Simulation summary

1. Pd2NiGa (space group P4/mmm): PBEsol+DMFT largest instantaneous moment of a d shell 1.050 μB